Computed values

formula  symmetry  case  theory  result
TiNb2Ga2  P4/mbm  (101) surface, 12.4 Å film  DFT-PBEsol  density of states within about 0.2 eV of the Fermi level 0.798 states/eV per atom
NaMgSb  P4/nmm  (001) surface, 7.6 Å film  DFT-r2SCAN  electron affinity 1.50 eV
Zn₂SrRb₂Se₃S  Cm  -  DFT-PBEsol  hole mass (harmonic mean over directions) 0.745 m_e; energy of mixing from Rb2SrZn2S4 and Rb2SrZn2Se4 in the C2/m structure 9.189 meV/atom
Hf2TiNbSi8  Pm  Ta substituting for Hf (site 1 of 2), 1 in 4  DFT-PBEsol  substitution energy 0.89 eV
Mo₂BiYN₆  C2/c  -  PET-MAD-S 1.6 (machine-learned potential)  volume 15.5 Å³/atom
Sn₂Ge₂STe₃  R3m  neutral Ge vacancy (V_Ge) (next to 3 S and 3 Te), 32-atom cell, from the pure elements  DFT-PBEsol  defect formation energy 0.36 eV
KSO₄  P1̄  P replacing O (P_O) (site 4 of 4), 1 in 16  DFT-PBEsol  computed gap between filled and empty levels 1.144 eV
Ni₄Sr₃Sb₄  I4̄2m  -  PBEsol+DMFT  largest lasting moment of a d shell in the paramagnet 0.102 μB; largest instantaneous moment of a d shell 0.965 μB